Simulation summary

H-covered Si(001)-2×1, reaction SiCl4(g) + H* → SiCl3* + HCl(g) (exchange with a surface group; the two bonds swap partners) at a surface Ge atom next to Ge, 2.36 nm² cell | r2SCAN+rVV10 | Si-Ge bond length of the newly formed bond in the product: 2.37 Å
clean Ge(001)-(2×1) surface, reaction SiH2(g) → SiH2* (addition to dangling bonds; the Si atom bridges the two sites) at neighbouring atoms of two dimers in one row (bare Ge and bare Ge), 2.56 nm² cell | r2SCAN+rVV10 | length of the shorter of the two newly formed Si–Ge bonds in the product: 2.46 Å | length of the longer of the two newly formed Si–Ge bonds in the product: 2.47 Å
otherwise H-terminated Si0.75Ge0.25(001)-(2×1), coherently strained to Si (−1.0% strain), reaction Si2H6(g) → SiH3* + SiH3* (dissociative adsorption) at the two atoms of one dimer (bare Ge and bare Ge), 2.36 nm² cell | r2SCAN+rVV10 (remark: one random arrangement of the alloy) | length of the shorter of the two newly formed Si–Ge bonds in the product: 2.37 Å | length of the longer of the two newly formed Si–Ge bonds in the product: 2.37 Å